Calculated properties

crystal, symmetry, method, volume [Å³ per atom]
GdWO4Cl, C2/m, DFT-r2SCAN, 18
La2NiCrO6, P6_3/mmc, r2SCAN+rVV10, 12